First-principles data

crystal, symmetry, case, method, E_sol(Be_C) [eV], solution energy of Be on the C site at saturation [eV], relaxation volume of Be on the C site [Å3]
cubic hafnium niobium carbide HfNb3C4, "Pm-3m, cubic", dilute Be dopant, r²SCAN, 1.40, 1.83, 4.4